First-principles data

According to rev-vdW-DF2//r2SCAN+rVV10, the reaction Ru(tmm)(CO)3 → Ru(tmm)(CO)2* + CO* (Ru(tmm)(CO)3 = tricarbonyl(trimethylenemethane)ruthenium) at a full inhibitor layer of aniline (bound by aniline → C6H6N* + ½ H2; 2.0 per nm²) on bare Co(0001) surface (1.47 nm² cell) (remark: not checked against measurements; the inhibitors move aside, over an unknown barrier; the top may be a constrained point on the way into the layer) has a transition-state energy (relative to the separated reactants) of 0.19 eV and a shift of the transition-state energy by the inhibitor (inhibited less uninhibited surface, each at its best site) of 2.59 eV.
At the TASK on r2SCAN geometries level, InP (space group F-43m) doped with 7.3×10²⁰ cm⁻³ S occupying 3.7% of the P sublattice (periodic array of neutral dopants, at the undoped r2SCAN+rVV10 lattice, no spin-orbit coupling) (remark: not checked against measurements) shows a Fermi level above the conduction band edge (undoped host with as many electrons in rigid bands) of 0.762 eV and a density of states at the Fermi level (undoped host with as many electrons in rigid bands) of 4.3e+21 per eV per cm³.